Computed values

LAK gives Ru6TiScB in F-43m (remark: doubtful: it includes the strain energy of another functional's geometry) a mixing energy relative to Sc2Ru6B and Ti2Ru6B in the Fm-3m structure of 10.11 meV per atom.